Computed values

Formula, Case, Method, Largest P–Ru–P bond angle [degrees]
gaseous RuH(PF3)3, name: hydridotris(trifluorophosphine)ruthenium, ωB97X-D3(BJ), 102